Task: estimate the HISS result for Cu on Ga's site with added H near the interface of amorphous SiO2 on amorphous InGaZnO4 (2.8 Å into the amorphous InGaZnO4 from interface 1) (remark: one site in one model; a metastable level in HSE06; involves a charge at which the stack's own anions bond to each other; not checked against measurements).
Answer: (+2/+1) charge transition level above the VBM of amorphous InGaZnO4 1.79 eV